DFT results

r2SCAN gives the (010) face of orthorhombic silver indium sulfide (top layer AgInS2, then AgInS2) an out-of-plane displacement of outer indium atoms (positive away from the slab centre) of -0.49 Å and an out-of-plane displacement of outer silver atoms (positive away from the slab centre) of -0.63 Å. HSE06 gives the (131) face of scandium(III) telluride (Sc2Te3) in C2/m (top layer Sc2Te3, then Sc2Te3, from the bulk band edges) an EA of 4.4 eV.